{"compound": "Hg4Zn2SeTe5", "space_group": "No. 8", "method": "r2SCAN", "formation enthalpy [eV atom⁻¹]": -0.31}
{"compound": "Ta7Co", "space_group": "Pm-3", "method": "RPA@r2SCAN", "formation enthalpy [eV atom⁻¹]": 0.02}
{"compound": "Mg3Pd4Al2", "space_group": "No. 164", "method": "PET-MAD-S 1.6 (machine-learned potential)", "formation enthalpy [eV atom⁻¹]": -0.73}
{"compound": "C50H56F4N4O2", "space_group": "No. 2", "method": "PBEsol+D3(BJ)", "remark": "doubtful: it includes the strain energy of another functional's geometry", "formation enthalpy [eV atom⁻¹]": -0.10}
{"compound": "TaWS2Se2", "space_group": "No. 160", "method": "HSE06+D3(BJ)", "remark": "doubtful: it includes the strain energy of another functional's geometry", "formation enthalpy [eV atom⁻¹]": -0.91}
{"compound": "Cd4BeSTe4", "space_group": "R3m", "method": "r2SCAN", "formation enthalpy [eV atom⁻¹]": -0.53}
{"compound": "Ga5NAs4", "space_group": "No. 44", "method": "PET-OMat-S (machine-learned potential)", "formation enthalpy [eV atom⁻¹]": -0.24}
{"compound": "BaGa2Te4", "space_group": "No. 66", "method": "r2SCAN", "formation enthalpy [eV atom⁻¹]": -0.95}
{"compound": "W2Pd2AgAu", "space_group": "No. 74", "method": "OFR2", "remark": "doubtful: it includes the strain energy of another functional's geometry", "formation enthalpy [eV atom⁻¹]": -0.03}
{"compound": "Sn4P5N3", "space_group": "No. 146", "method": "HSE06", "remark": "doubtful: it includes the strain energy of another functional's geometry", "formation enthalpy [eV atom⁻¹]": 0.26}
{"compound": "Ir2CuAl4", "space_group": "No. 166", "method": "PBEsol", "formation enthalpy [eV atom⁻¹]": -0.69}
{"compound": "HfAu4", "space_group": "I4/m", "method": "PET-OMAD-S (machine-learned potential)", "formation enthalpy [eV atom⁻¹]": -0.45}